{"compound": "bixbyite indium(III) oxide", "system": "Ga_In-N_O pair, charge 0, spin 1/2, on the In site with 6 O at a mean 2.19 Å, about C1 symmetry, nucleus: In with 5 O at 2.10 to 2.22 Å and 1 N at 2.49 Å, 2.49 Å from the atom with the most spin", "method": "DD-PBE0 on HSE06 geometries", "remark": "the isotropic part lacks core polarization", "indium-115 isotropic HFC constant [MHz]": -197, "axial component of the ¹¹⁵In hyperfine tensor, (A∥ − a_iso)/2 [MHz]": 13.4}
{"compound": "monoclinic hafnia", "system": "La_Hf-Cu_i pair, charge -1, spin 1/2, about C1 symmetry, nucleus: Hf with 7 O at 2.03 to 2.29 Å, 4.31 Å from the atom with the most spin", "method": "DD-PBE0 on HSE06 geometries", "remark": "this charge is never the stable one", "Voronoi spin population of the atom [electrons]": 0.019}
{"compound": "silicon", "space_group": "Fd-3m, cubic", "system": "V interstitial at the Lomer dislocation, Burgers vector 1/2⟨110⟩, line along ⟨110⟩, glide plane (001), core structure: 5/7 ring, one defect per 15.4 Å of line", "method": "DFT-r2SCAN", "remark": "this method missed its lab check; may be much too strong, as the cell's other dislocations add to the shear; the clean core has a lower form, which was corrected for; the crystal between the cell's cores is strongly sheared", "dislocation binding energy for a Fermi level 0.21 eV above the valence band maximum, positive if attractive [eV]": 0.35, "dislocation binding energy for a Fermi level 0.54 eV above the valence band maximum, positive if attractive [eV]": 0.56}
{"compound": "the reaction SiCl4* → SiCl3* + Cl* on Si-terminated Mo3Si(110) precovered with 8.9 C per nm²", "system": "1.35 nm² cell", "method": "r2SCAN+rVV10//rev-vdW-DF2", "remark": "the same calculation in rev-vdW-DF2 missed its lab check on clean surfaces' barriers; the surface itself rearranges; an adsorbed state may be short-lived; may include a further rebuilding of the surface; a lower path may have been missed", "Ea,rev (from separately adsorbed products) [eV]": 1.83}
{"compound": "reaction Al(N(CH3)2)3* → Al(N(CH3)2)2* + N(CH3)2* on Al-terminated θ-CuAl2(001) precovered with 21.9 Cu per nm²", "system": "1.83 nm² cell", "method": "rev-vdW-DF2", "remark": "the layer has a lower arrangement that the search missed; the surface itself rearranges; the layer rearranges into a lower form than its reference; the layer is metastable", "Al-N separation at the saddle point for the dissociating bond [Å]": 2.69, "abs(ν_imag) at the TS, rigid slab [cm⁻¹]": 160, "net QTAIM charge on the adsorbate in the transition state [e]": 0.15, "zero-point energy correction to the forward activation energy [eV]": -0.05}
{"compound": "BiSbTe3", "space_group": "P2/m", "system": "interstitial H, an ordered alloy, with the pure elements as reservoirs", "method": "r2SCAN+rVV10 with HSE06 band edges", "remark": "an unsure finite-size correction; a lower state may be missing; not checked against measurements", "defect formation energy E^f for a mid-gap Fermi level [eV]": 0.88, "defect charge state q (EF at midgap) [e]": 1}
{"compound": "abstraction Nb(CH3O)5(g) + CH3(g) → Nb(CH3O)4(HCHO)(g) + CH4(g)", "method": "ωB97M-V//ωB97X-D3(BJ)", "remark": "this method missed its lab check on transition metals' reaction enthalpies", "enthalpy of reaction at 298 K [kJ mol⁻¹]": -52.1, "ΔGr at 1 bar and 100 °C [kJ mol⁻¹]": -52.2, "ΔGr at 1 bar and 200 °C [kJ mol⁻¹]": -52.1, "ΔGr at 1 bar and 300 °C [kJ mol⁻¹]": -52.0, "ΔGr at 1 bar and 400 °C [kJ mol⁻¹]": -51.9}
{"compound": "Co atom dissolved interstitially in amorphous Sc2O3", "system": "charge 0, mean over cells' lowest sites", "method": "r2SCAN+rVV10 on r2SCAN geometries", "remark": "not checked against measurements; a learned potential made the glass", "incorporation energy with respect to bulk Co [eV]": 2.11, "solution energy relative to an isolated Co atom [eV]": -2.78}
{"compound": "α-Al2O3", "space_group": "R-3c", "system": "Ga on Al's site next to Mg on Al's site, charge +1, spin 1, about C1 symmetry", "method": "PBEsol on HSE06 geometries", "sum of Al atomic spin populations [electrons]": -0.01, "sum of Ga atomic spin populations [electrons]": 0.00, "sum of Mg atomic spin populations [electrons]": 0.01, "sum of O atomic spin populations [electrons]": 2.01}
{"compound": "hexagonal La2O3", "space_group": "P-3m1", "system": "Al on La's site next to Ge on La's site, charge 0, spin 1/2, about C1 symmetry, nucleus: O with 1 Ge at 1.83 Å, 1 Al at 1.86 Å and 2 La at 2.63 to 2.64 Å, 1.83 Å from the atom with the most spin", "method": "DFT-HSE06", "remark": "this charge is never the stable one", "PAW-sphere p spin population of the atom [electrons]": 0.062}
{"compound": "intermediate complex on the reactant side of the transition state for the gas-phase insertion IrH(CO)4 + SiCl2 → Ir(SiHCl2)(CO)4", "system": "singlet", "method": "r2SCAN-D4//ωB97X-D3(BJ)", "remark": "not checked against measurements", "H_rel (298 K, separated reactants as zero) [kJ mol⁻¹]": -15.6}
{"compound": "hafnon (hafnium orthosilicate)", "system": "Si_Hf-V_Hf pair, in its lowest form at each charge", "method": "DD-r2SCAN", "remark": "not checked against measurements", "(0/-) acceptor level above the valence band [eV]": 2.09, "pressure coefficient of ε(0/-1) − EV [meV/GPa]": 8, "pressure coefficient of EC − ε(0/-1) [meV/GPa]": 17}
{"compound": "Ir-Al compound IrAl", "space_group": "Pm-3m, cubic", "system": "silicon atoms randomly occupying aluminum lattice sites, 6.1 per 100 lattice sites, or 12% of the Al sites, atoms at rest, averaged over directions", "method": "PBEsol + Kubo-Greenwood", "remark": "the extrapolation to zero broadening is over 20% unsure; unreliable and perhaps mostly an artifact, as the method gives even the perfect crystal a sizable resistivity; a cell changed shape, which a film might not allow", "residual electrical resistivity [uOhm cm]": 4.5, "concentration-normalised residual resistivity of the defects [μΩ cm per % of sites]": 0.73}
{"compound": "amorphous InGaZnO4 generated with a cooling rate of 3 K/ps", "system": "Ga atom (bonded to 4 O; 3.42 Å from the defect) at an O vacancy (charge 0; the missing O was bonded to 2 In and 2 Zn; nearest metals In at 1.9 Å, In at 1.9 Å, Zn at 2.2 Å, Zn at 2.3 Å and Ga at 3.4 Å)", "method": "DFT-r2SCAN", "remark": "not checked against measurements; a learned potential made the glass; with the core hole its sign may differ", "Ga 1s BE shift (initial state only) vs. mean Ga BE of the defect-free film [eV]": 0.13, "defect-induced initial-state shift in the Ga 1s binding energy of the same atom [eV]": 0.22}
{"compound": "amorphous Ga-Zn mixed oxide with a molar Ga-to-Zn ratio of 2:1", "system": "O atom (bonded to 3 Ga; 3.14 Å from the defect) at interstitial H (charge +1; as a hydroxyl; nearest metals Ga at 2.3 Å, Zn at 2.4 Å, Ga at 2.5 Å, Ga at 2.5 Å and Zn at 2.6 Å)", "method": "HSE06 on r2SCAN geometries", "remark": "such values missed their lab check; a learned potential made the glass", "nuclear quadrupole coupling constant C_Q of ¹⁷O [MHz]": 5.68}
{"compound": "zincblende gallium(III) arsenide", "system": "Te_As-H_i pair, charge 0, C3v symmetry, local vibrational mode: the highest of 2, mainly a stretch of Ga-H", "method": "DFT-r2SCAN", "H→D isotope shift of the defect's harmonic vibrational frequency [cm⁻¹]": -492.7, "harmonic H/D frequency ratio with the defect's H replaced by D": 1.407}
{"compound": "wurtzite GaN alloyed with Zn and Hf at 16.7% and 16.7% of the cation sites, respectively", "system": "(0001) film at -2% biaxial strain, one quasi-random Ga32Zn8Hf8N48 cell, uniform polarization reversal through the layered hexagonal structure", "method": "r2SCAN+rVV10", "volume per cation at the transition state [Å3]": 23.21, "c/a ratio at the transition state": 1.646, "calculated electronic band gap (at the transition state) [eV]": 1.72}
{"compound": "saddle-point configuration for an inward F hop at the W(100) surface", "system": "1.2 F atoms/nm², between its most stable site up to 2.15 Å deep and that 2.15 to 4.3 Å deep", "method": "rev-vdW-DF2", "F local-mode frequency, lower of two normal to the migration path, host frozen [cm⁻¹]": 393, "frequency ν of the stiffer of the two F vibrations perpendicular to the diffusion path, host held fixed [cm⁻¹]": 668}
{"compound": "wurtzite gallium(III) nitride", "system": "Zn_Ga-Zn_Ga pair, charge 0, spin 1, about Cs symmetry, nucleus: Ga with 4 N at 1.93 to 1.94 Å, 1.93 Å from the atom with the most spin", "method": "DFT-HSE06", "remark": "probably depends on the cell's size", "e²qQ/h for ⁶⁹Ga [MHz]": 4.09, "EFG asymmetry parameter η": 0.78, "Voronoi spin population of the atom [electrons]": -0.006, "s-orbital spin population in the atom's PAW sphere [electrons]": -0.007, "PAW-sphere p spin population of the atom [electrons]": -0.009, "Nd↑ − Nd↓ in the atom's PAW sphere [electrons]": 0.012}
{"compound": "Ti2AlN (titanium aluminum nitride)", "space_group": "P63/mmc, hexagonal", "system": "O bound to the Al vacancy", "method": "r2SCAN+rVV10 on rescaled r2SCAN geometries", "remark": "not checked against measurements", "log₁₀(N_vac/N_host) for a trapped O fraction of 0.5 at T = 100 °C": -10.6, "log₁₀(N_vac/N_host) for a trapped O fraction of 0.5 at T = 400 °C": -6.3, "log₁₀(N_vac/N_host) for a trapped O fraction of 0.5 at T = 800 °C": -4.3}
{"compound": "surface reaction SiH3N(CH3)2(a) → N(CH3)2(a) + SiH3(a) on Si-terminated CoSi2(111) with Co preadsorbed at 5.4 atoms nm⁻²", "system": "1.12 nm² cell", "method": "harmonic transition-state theory on r2SCAN+rVV10//rev-vdW-DF2", "remark": "the same calculation in rev-vdW-DF2 missed its lab check on clean surfaces' barriers; may include the slab's own magnetism; may be too fast, as any rise to the separated fragments isn't counted", "log10 of the fraction of gas-phase collisions with the surface that lead to reaction at 300 °C": 0.0}
{"compound": "Sb at the coincidence interface of Mo(001) with TiN(001)", "system": "one solute atom per 0.79 nm², matched at 8:9 surface cells, rotated by 45°, TiN strained by -0.7% and -0.7%", "method": "DFT-r2SCAN", "remark": "not checked against measurements; an idealized interface, with no sites tried inside the TiN", "minimum segregation energy over all sites, relative to a substitutional site in bulk Mo (negative if bound) [eV]": -1.55}
{"compound": "the reaction SiCl3OH* → SiCl2OH* + Cl* on Si-terminated Mo5Si3(110)", "method": "harmonic transition-state theory on rev-vdW-DF2", "remark": "this method missed its lab check on barriers", "log10 of the forward rate coefficient in s⁻¹ at 200 °C": 5.7, "log10 of the forward rate coefficient in s⁻¹ at 300 °C": 6.8, "log10 of the forward rate coefficient in s⁻¹ at 400 °C": 7.6, "base-10 logarithm of the per-site reverse rate constant in s⁻¹ at 300 °C and unit coverages": -6.6, "log10 of the fraction of gas-phase collisions with the surface that lead to reaction at 300 °C": -6.1}
{"compound": "the aqueous cleavage of the Si-N bond of SiF2-NH in the ring SiF2NH(SiH2NH)3 (a cluster model of silicon nitride) by H3PO4", "system": "3 further explicit waters, etchant at 1 mol/L, an alternative to the lowest path found, associative path", "method": "PBE0-D3(BJ)/SMD//B3LYP-D4", "remark": "this method missed its lab check; ωB97M-V's Si-N barriers are far below those from measured etch rates", "overall free-energy barrier ΔG‡ (25 °C, largest climb from the reactants or any earlier minimum) [kJ mol⁻¹]": 42.8}